Formula  Space group  System  Method  Remark  Ionization energy [eV]
CuInTeS  I212121  (101) surface, ending in Cu over Te, from the bulk band edges  HSE06  -  5.25
NiGa2O4  P4122  (110) surface, ending in half a plane of Ga over NiGaO4, Ga, NiGaO4, Ga, NiGaO4 and Ga, from the bulk band edges  r²SCAN+U  -  6.17
Y$_{3}$VO$_{7}$(001) surface  No. 20  Y-terminated, with 3 O beneath, from the bulk band edges  r2SCAN  -  4.17
double perovskite NiMnSc$_{2}$O$_{6}$(111) surface  -  terminated by 3 O, with 2 O beneath, from the bulk band edges  HSE06  -  7.29
BaPt$_{2}$S$_{3}$(001) surface  No. 92  terminated by BaS$_{2}$ (out of BaS$_{3}$), with 2 Pt beneath, from the bulk band edges  r2SCAN  -  3.79
SrZnNi(PO4)2  P-1  (001) surface, ending in Sr over O, from the bulk band edges  HSE06  -  6.06
Al$_{2}$(HPO$_{3}$)$_{3}$(11$\bar{2}$2) surface  No. 176  H-terminated, with 2 O (out of PO$_{3}$), Al$_{2}$HPO$_{2}$ (out of Al$_{2}$HP$_{2}$O$_{2}$), O, P (out of Al$_{2}$HP$_{2}$O$_{2}$), PO (out of PO$_{3}$), H and 2 O beneath, from the bulk band edges  HSE06  -  8.40
Na$_{3}$Y(CO$_{3}$)$_{3}$(010) surface  No. 40  terminated by 2 O, with 2 O and 2 O beneath, from the bulk band edges  HSE06  -  8.17
C$_{12}$H$_{10}$Cl$_{3}$N$_{2}$Sb(001) surface  No. 2  Cl-terminated, with H$_{2}$Cl beneath, from the bulk band edges  r²SCAN+rVV10  -  6.16
monoclinic ZrO2  P21/c  (11-1) surface, ending in O over O and O, from the bulk band edges  HSE06  -  7.83
Zr2Ni2InSb  I-42d  (001) surface, ending in half a plane of Ni over Zr2InSb, from the bulk band edges  r2SCAN  -  4.41
Ag$_{2}$HgSiSe$_{2}$S$_{2}$(100) surface  No. 5  terminated by a half layer of Ag, with Se beneath, from the bulk band edges  HSE06  -  5.49
Sr$_{2}$PO$_{3}$N(101) surface  No. 62  terminated by 2 O, with Sr beneath, from the bulk band edges  r2SCAN  -  4.51
Ba$_{3}$MgGeN$_{4}$(100) surface  No. 52  terminated by 2 Ba, with 2 N and 2 N beneath, from the bulk band edges  HSE06  The ionisation energy lies outside the usual range, so it may be wrong  1.58
BaAl$_{4}$Sb$_{2}$O$_{12}$(100) surface  No. 87  terminated by 3 O, with Al$_{4}$Sb$_{2}$O$_{6}$ beneath, from the bulk band edges  HSE06  -  8.80
BaSe2  C2/c  (20-1) surface, ending in Se over Ba, from the bulk band edges  r²SCAN+rVV10  -  4.16
Ge3Te2Se  P3m1  (10-10) surface, ending in GeSe over GeTe, from the bulk band edges  HSE06  -  4.79
GaAl$_{3}$P$_{4}$(100) surface  No. 215  terminated by Ga (out of GaAl), with 2 P beneath, from the bulk band edges  HSE06  -  5.72
Mg$_{6}$MnS$_{8}$(100) surface  No. 225  S-terminated, with Mg$_{4}$S$_{2}$ beneath, from the bulk band edges  r2SCAN  -  5.67
rhombohedral BaBiO$_{3}$(11$\bar{2}$0) surface  No. 148  O-terminated, with O and O beneath, from the bulk band edges  HSE06  -  5.05
AgMnSnS4  Imma  (001) surface, ending in Ag over 2 S, from the bulk band edges  r2SCAN  -  5.44
tetragonal AgTaO$_{3}$(101) surface  -  O-terminated, with AgTaO beneath, from the bulk band edges  HSE06  -  7.24
wolframite-type ZnWO$_{4}$(011) surface  -  O-terminated, with Zn beneath, from the bulk band edges  HSE06  -  7.79
Sr$_{3}$NiNb$_{2}$O$_{9}$(0001) surface  No. 164  terminated by a half layer of Ni, with SrO$_{3}$ beneath, from the bulk band edges  HSE06  -  5.30
AgZn$_{2}$GaO$_{4}$(101) surface  No. 121  terminated by a half layer of Ag, with O beneath, from the bulk band edges  HSE06  -  6.57
BaMg$_{2}$Bi$_{2}$(001) surface  No. 139  terminated by a half layer of Ba, with Bi beneath, from the bulk band edges  HSE06  -  2.06
Ag$_{2}$CdGeTeSe$_{3}$(110) surface  No. 8  terminated by a half layer of Se, with Cd beneath, from the bulk band edges  r²SCAN+rVV10  -  5.34
Sn$_{2}$(BF$_{4}$)F$_{3}$(001) surface  No. 62  Sn-terminated, with F beneath, from the bulk band edges  HSE06  -  7.18
YAg$_{3}$P$_{2}$S$_{8}$(110) surface  No. 15  AgS-terminated, with Ag and S beneath, from the bulk band edges  r2SCAN  -  5.40
HgCdTe$_{2}$(010) surface  No. 8  HgCdTe$_{2}$-terminated, with HgCdTe$_{2}$ beneath, from the bulk band edges  r²SCAN+rVV10  -  5.25
Sr$_{5}$Cu$_{2}$O$_{8}$(110) surface  No. 139  terminated by a half layer of Sr, with 4 O beneath, from the bulk band edges  HSE06  The ionisation energy lies outside the usual range, so it may be wrong  1.54
n = 2 Ruddlesden–Popper Ba$_{3}$Hf$_{2}$S$_{7}$(101) surface  -  terminated by a half layer of S, with HfS, S and Ba beneath, from the bulk band edges  r²SCAN+rVV10  -  5.33